wurtzite GaN [P63mc], interstitial Rh, charge +2, spin 1/2, about Cs symmetry, nucleus: Ga with 4 N at 1.93 to 2.01 Å, 4.14 Å from the atom with the most spin, mean of 2 alike / r2SCAN on HSE06 geometries (remark: the isotropic part lacks core polarization; in a test radical the isotropic part was over 25% off the all-electron value) / isotropic hyperfine parameter a(⁶⁹Ga) 36.2 MHz / anisotropic part (A∥ − a_iso)/2 of the ⁶⁹Ga hyperfine interaction 1.81 MHz
F-43m AlAs containing 6.8×10²⁰ cm⁻³ of C_Al defects (3.12% of Al sites), neutral dopants in a periodic supercell, undoped r2SCAN lattice parameters, without SOC / DFT-r2SCAN (remark: not checked against measurements) / calculated center of gravity of the majority-spin in-gap impurity band relative to the valence-band maximum 1.15 eV / calculated E_min − E_VBM for the majority-spin impurity band in the gap 0.78 eV / calculated majority-spin in-gap impurity band maximum above the valence band edge 1.24 eV / in-gap impurity band filling (majority spin) 84 % / in-gap IB weight on C (majority spin, ↑) 23 % / contribution of the atoms neighboring C to the majority-spin in-gap impurity band 41 %
the aqueous cleavage of the Sc-N bond of Sc(OH)2(H2O)-NHSc(OH)2(H2O) (a cluster model of ScN) by acid hydrolysis with H3O⁺, 3 further explicit waters, etchant at 1 mol/L, hydrolysis / ωB97M-V/SMD//B3LYP-D4 (remark: this method missed its lab check; the metal has fewer neighbors than in many solids, so may react far more easily than its film; the metal may hold too few waters; ωB97M-V's barriers on metals are below measured ones; forms with a further bridge, which can be much lower, were left out) / ΔG‡ at 25 °C (maximum rise in G from the reactants or any prior minimum) 55.4 kJ mol⁻¹ / log10 k (Eyring, per bond, k in s⁻¹, 25 °C, 1 M etchant) 3.1
β-Si3N4(0001) with 6.0 NH2 and 6.0 NH per nm², band of the rock of NH2 bonded to Si (mixed with the bend of NH bonded to two Si; the lower in wavenumber of 2 such; one mode per cell) at the reacting site before the step N-MoF5* + NH3 → N-MoF4(NH2)* + HF (earlier: MoF6 binds at N-H and loses F as HF; one surface proton had also moved), 1.5 nm² cell / rev-vdW-DF2 (remark: not checked against measurements) / out-of-plane IR intensity per cell 0.3 km/mol
In-Ga-O in the amorphous phase (In:Ga at. ratio 1:2), O atom (of a hydroxyl; neighbours Ga at 2.00 Å (which has 5 O), In at 2.19 Å (5 O), In at 2.40 Å (6 O); H at 0.986 Å; 0.99 Å from the defect) at interstitial H (charge +1; as a hydroxyl; nearest metals Ga at 2.5 Å, In at 2.6 Å, Ga at 2.6 Å, In at 2.7 Å and In at 2.9 Å) / r2SCAN ΔSCF (remark: a learned potential made the glass; without the cell's charged background, about 0.2 eV higher per unit of positive charge) / EB(O 1s) − ⟨EB(O 1s, defect-free film)⟩ 1.67 eV
In-Ga-Zn oxide (amorphous, 1:1:2 metal atomic ratio), Zn atom (bonded to 4 O; 3.30 Å from the defect) at interstitial H (charge -1; as a hydroxyl; nearest metals Zn at 2.4 Å, Zn at 2.5 Å, Zn at 2.6 Å, Zn at 2.7 Å and In at 2.8 Å) / DFT-r2SCAN (remark: not checked against measurements; a learned potential made the glass; it may ionize in a larger cell; metals trap two of the electrons, and in HSE06 such forms are almost never as stable as charge +1; without the cell's charged background, about 0.2 eV higher per unit of positive charge; with the core hole its sign may differ) / Zn 1s binding energy shift in the initial-state approximation, relative to the Zn mean in the pristine film -0.46 eV / initial-state contribution to the Zn 1s binding energy shift, referenced to the same atom with no defect present 0.13 eV
the reaction Zr(N(CH3)2)(Cp)* → Zr(N(CH3)2)* + (Cp)* on Al-terminated D023-ZrAl3(110) / harmonic transition-state theory on rev-vdW-DF2 (remark: this method missed its lab check on barriers) / 200 °C forward rate constant, log10(k/s⁻¹) -9.1 / 300 °C forward rate constant, log10(k/s⁻¹) -4.9 / 400 °C forward rate constant, log10(k/s⁻¹) -2.0 / log10 of the reverse rate constant in s⁻¹ at 300 °C, per site at unit coverages 7.6
one Sn atom on free-standing monolayer 1T-HfSe2 with two Se vacancies, one in each face and as close as they can be / RPBE on r2SCAN+rVV10 geometries (remark: the same calculation in r2SCAN+rVV10 missed its lab check; may not be converged; the empty opening is metastable) / E_sheet + E_free atom − E_sheet+atom at the most stable site 2.44 eV / energy of the transition state for crossing the sheet, with the free atom as zero -2.13 eV / ΔE_min (ref. adatom on pristine sheet) -0.82 eV / energy difference between the penetration transition state and an adatom on the pristine sheet, positive if the transition state is higher -0.51 eV